First-principles data

[rev-vdW-DF2] surface reaction MoO2Cl2_ad → MoOCl2_ad + O_ad on Si-terminated Mo3Si(110) in the presence of 17.7 coadsorbed Mo per nm², supercell area of 1.35 nm² (remark: the barrier may be far too high, as the path may not begin at the reactant's lowest pose): Mo-O distance in the transition state (breaking bond) = 2.51 Å, magnitude of the transition state's imaginary frequency (rigid slab) = 136 cm-1, net Bader charge on the adsorbate in the transition state = -2.43 e, zero-point correction to the forward barrier = -0.01 eV